DFT results

formula  case  theory  remark  result
RuCp2 adsorbed on bare α-quartz SiO2(0001), closed by siloxane bridges  molecular adsorbate, areal density 0.70 nm⁻²  rev-vdW-DF2//r2SCAN+rVV10  not checked against measurements  adsorbate binding energy E_b (more negative = stronger binding) -0.40 eV
atomic nitrogen on clean p(2×2)-reconstructed Si(100) with asymmetric dimers  adsorbate loading of 0.85 per nm²  r2SCAN+rVV10  this method missed its lab check  adsorbate binding energy E_b (more negative = stronger binding) -5.27 eV; adsorption energy referenced to half a gas-phase N2 molecule -0.47 eV